Relaxed structures from a DFT study of a regular As-As bond near the interface of Al2O3 on As-terminated In0.5Ga0.5As(001)

They can include metastable forms and reference structures, such as a clean host or a free molecule. Learned potentials proposed many of the starting structures, and made any amorphous part.

A reaction's end (Al58As56ClGa24H5In24O81), relaxed in HSE06:
249
Lattice="11.849 0 0 0 11.7451 0 -0.5169 -0.4714 31.2563" pbc="T T T"
As 0.907 0.736 0.222
As 4.145 4.718 0.215
As 7.947 2.079 0.251
As 8.1 7.74 0.273
As 10.637 4.829 0.392
H 5.244 5.75 0.419
As 0.645 6.493 0.486
As 3.445 9.344 0.655
As 9.575 9.689 0.653
In 11.789 2.757 1.556
In 5.777 8.724 1.552
Ga 2.636 11.478 1.596
Ga 8.505 0.004 1.743
In 5.703 2.942 1.67
Ga 2.605 5.721 1.889
Ga 8.989 5.93 1.853
In 11.677 8.605 1.866
As 4.094 1.311 3.001
As 10.07 1.389 3.1
As 7.365 4.411 3.098
As 4.169 7.196 3.171
As 7.227 10.178 3.203
As 1.393 4.122 3.286
As 1.367 10.136 3.282
As 10.125 7.285 3.498
Ga 8.67 2.833 4.562
In 11.567 11.618 4.649
In 5.63 11.668 4.629
Ga 2.828 2.727 4.659
In 5.698 5.718 4.669
Ga 2.78 8.647 4.653
Ga 8.632 8.75 4.747
In 11.698 5.647 4.762
As 1.394 1.296 6.106
As 7.292 1.369 6.061
As 4.153 4.209 6.142
As 10.002 4.235 6.144
As 1.423 7.197 6.148
As 7.262 7.226 6.141
As 4.092 10.165 6.126
As 10.018 10.183 6.181
Ga 8.639 -0.086 7.57
In 5.742 2.78 7.627
In 11.652 2.778 7.569
Ga 2.773 5.712 7.566
Ga 8.65 5.755 7.586
In 5.683 8.704 7.599
In 11.637 8.664 7.595
Ga 2.727 11.599 7.616
As 10.035 1.331 9.031
As 1.38 4.281 9.024
As 4.109 7.186 9.033
As 7.284 10.185 9.039
As 4.116 1.325 9.084
As 7.298 4.296 9.084
As 10.017 7.213 9.068
As 1.36 10.136 9.09
In 11.597 -0.127 10.536
Ga 2.75 2.844 10.501
Ga 8.701 2.81 10.486
In 11.61 5.708 10.506
In 5.67 5.753 10.545
Ga 2.738 8.622 10.501
Ga 8.63 8.713 10.51
In 5.722 -0.131 10.561
As 1.335 1.424 11.934
As 4.139 10.064 11.944
As 7.336 1.392 11.981
As 10.063 4.207 11.997
As 4.094 4.285 12.045
As 1.354 7.159 11.971
As 7.259 7.236 11.988
As 9.977 10.178 12.004
Ga 2.745 -0.116 13.217
Ga 8.629 5.691 13.341
In 11.57 8.627 13.373
Ga 8.674 -0.031 13.499
In 5.781 2.859 13.48
Ga 2.681 5.727 13.514
In -0.186 2.819 13.576
In 5.686 8.656 13.552
As 1.275 10.29 14.616
As 4.146 1.246 14.693
As 9.987 7.086 14.782
As 7.309 10.249 14.923
As 7.332 4.365 14.992
As 3.986 7.204 14.994
As 10.093 1.377 15.112
As 1.373 4.25 15.154
Ga 8.792 8.707 16.184
Ga 2.621 8.993 16.16
Ga 2.859 2.521 16.321
In 5.549 -0.158 16.399
Ga 8.689 2.923 16.505
In 5.537 5.629 16.493
In 11.485 5.786 16.497
In -0.182 11.455 16.466
H 5.84 8.777 17.125
As 0.564 8.069 17.409
As 6.868 7.721 17.47
H 8.42 0.301 17.733
As 2.021 0.573 17.799
As 7.314 1.338 17.803
As 4.616 3.402 17.757
As 10.49 9.519 17.791
As 3.656 10.451 17.872
As 10.032 4.486 18.284
Cl 3.301 6.853 18.438
H 0.886 7.903 18.869
Al 3.187 4.748 19.01
O 9.63 -0.228 19.74
O 1.539 4.657 19.749
O 0.034 1.925 19.916
Al -0.026 3.729 19.879
O 6.914 5.925 19.874
Al 6.945 7.873 19.927
Al 8.668 5.726 20.014
O 6.903 9.675 20.113
Al 1.578 0.999 20.206
O 4.646 0.443 20.294
Al 7.459 1.766 20.262
O 8.794 7.514 20.421
Al 10.42 1.062 20.502
O 9.148 2.347 20.51
Al 8.356 10.676 20.488
Al 4.442 2.066 20.727
O 6.097 2.846 20.705
O 3.926 5.119 20.656
Al 5.687 10.915 20.74
O 2.654 2.239 20.944
O 7.2 0.176 21.034
Al 5.534 5.78 20.952
Al 2.212 5.77 21.148
O 5.509 7.556 21.133
O 1.036 -0.244 21.262
O 2.685 7.464 21.528
O 11.203 3.82 21.582
O 8.797 4.971 21.634
O 0.453 6.324 21.648
Al 9.836 8.247 21.71
O -0.311 8.816 21.914
O 9.137 9.882 21.869
Al 9.365 3.316 22.01
O 4.744 10.07 22.045
Al 4.175 8.325 22.064
O 10.479 0.765 22.29
Al 1.106 7.789 22.449
Al 0.617 10.33 22.417
O 4.457 2.687 22.527
Al 6.18 3.338 22.47
O 2.01 4.655 22.542
O 6.296 5.143 22.46
O 7.798 2.548 22.622
Al 2.677 3.034 22.645
Al 0.228 4.92 22.664
Al 7.958 5.884 22.965
O 9.265 7.175 23.021
O 1.916 9.363 23.084
Al 9.712 10.879 23.217
Al 11.384 1.82 23.397
O 1.209 2.366 23.378
Al 4.791 10.989 23.628
O 10.1 3.009 23.675
O 5.891 0.745 23.778
O 4.141 7.734 23.767
O 11.385 10.755 23.837
O 8.46 0.04 24.026
Al 7.464 1.508 24.027
O 3.533 0.516 24.137
O 1.268 7.243 24.146
O 6.164 3.135 24.335
O -0.386 5.14 24.34
O 7.102 7.036 24.297
Al 4.633 1.955 24.439
O 8.339 4.849 24.418
O 6.128 10.011 24.402
O 9.031 9.451 24.524
O 3.222 3.255 24.648
Al 2.592 8.543 24.599
Al 8.8 7.731 24.658
Al 5.406 7.168 24.836
Al 9.974 4.28 24.917
O 3.762 9.968 24.877
Al 7.707 10.469 24.981
O -0.09 1.418 25.099
Al 6.695 4.631 25.118
Al 1.534 2.395 25.231
O 5.12 5.457 25.28
Al -0.146 -0.289 25.433
Al 0.854 6.005 25.371
Al 3.014 -0.299 25.689
O 7.918 1.664 25.822
Al 3.607 4.58 25.813
O 1.346 10.733 25.948
O 2.522 5.897 25.986
O 9.592 6.99 25.975
Al 5.318 9.842 26.019
O 1.009 3.723 26.244
O 2.446 1.29 26.309
O 4.949 1.967 26.274
O 5.334 8.086 26.356
O 2.241 8.435 26.351
O 10.299 -0.001 26.512
O 9.877 3.445 26.464
Al 9.55 1.653 26.61
O 7.109 10.258 26.617
Al 6.567 2.33 26.762
O 6.829 4.092 26.765
O 0.323 6.669 26.946
O 4.41 11.106 26.899
Al 10.621 7.53 27.252
O 11.159 9.229 27.295
Al 1.145 9.549 27.364
Al 3.512 2.024 27.542
O 3.518 3.841 27.472
Al 2.175 6.98 27.5
Al 1.131 3.658 27.99
Al 10.626 10.799 28.018
Al 5.222 7.614 28.089
Al 9.706 3.698 28.314
O 3.849 6.527 28.295
Al 7.685 10.021 28.282
O 9.393 1.923 28.381
O 6.91 2.018 28.429
Al 6.769 4.832 28.363
O 6.599 6.565 28.449
O 8.377 8.466 28.413
O 0.468 11.114 28.389
O 1.856 2.124 28.628
O 11.369 4.101 28.68
O 1.705 5.276 28.729
O 1.785 8.44 28.682
Al 4.753 11.215 28.661
O 8.476 4.903 28.769
O 10.341 6.754 28.84
O 4.713 9.156 28.813
O 9.052 11.104 28.751
O 4.458 1.331 28.913
Al 3.63 4.88 28.988
O 6.546 11.177 29.031
Al 8.441 6.854 29.103
Al 8.011 0.807 29.212
O 5.437 4.086 29.233
O 2.981 11.035 29.206
Al -0.072 5.733 29.326
Al 1.554 0.455 29.355
Al 3.065 9.273 29.604
Al 5.681 2.343 29.697
H 9.461 9.432 30.478
